Formula & Symmetry & System & Theory & Remark & Strain perpendicular to the (0001) plane [%] \\
\hline
In3NP2 & P3m1 & (0001) biaxial strain, ε = -0.8% & r2SCAN meta-GGA & - & 0.468 \\
Ag2As4Ca3Sn2 & P-3m1 & (0001) biaxial strain, ε = +1% & r2SCAN+rVV10 & - & -0.693 \\
Pb4SrTe5 & R-3m & -1.6% biaxial strain in the (0001) plane & r2SCAN meta-GGA & - & 1.612 \\
AsS3Sb3 & R-3m & (0001) biaxial strain, ε = +1.5% & r2SCAN+D3(BJ) & - & -2.177 \\
C4MoSiTi2 & P3m1 & (0001) biaxial strain, ε = -2% & r2SCAN meta-GGA & - & 1.562 \\
Co4MnTe6 & R-3 & (0001) biaxial strain, ε = -3% & DFT (PBEsol) & not the ground state & 3.865 \\
Zn8S5Se2Te & P3m1 & +0.75% biaxial strain in the (0001) plane & r2SCAN meta-GGA & - & -0.447 \\
Ru9Ni & P-6m2 & -2.4% biaxial strain in the (0001) plane & r2SCAN meta-GGA & - & 1.386 \\